Computed values

HSE06 hybrid DFT gives ZnGaAlS4 (I-4) a calculated energy band gap of 4.0 eV.
HSE06 hybrid DFT gives CdGe2I6 (P-31m) a calculated energy band gap of 2.6 eV.
r2SCAN meta-GGA predicts that W4Mo3 (I4/mmm) has a calculated energy band gap of 0.0 eV.
HSE06 hybrid DFT predicts that SrNdAlO4 (I4mm) (remark: 4f levels left out) has a calculated energy band gap of 4.7 eV.